Calculated properties

MACE-MPA-0 (machine-learned potential) run on Y4Pd4AlBi [P4/m] finished: bulk modulus K = 76 GPa